Cl6 Mg2 Pb1 (space group P3̄1m, no. 162) by PBEsol (remark: doubtful) → hole mass (harmonic mean over directions) 1.287 m_e
C4F6 (space group R-3m) by HSE06+D3 (remark: doubtful) → hole mass (harmonic mean over directions) 8.805 m_e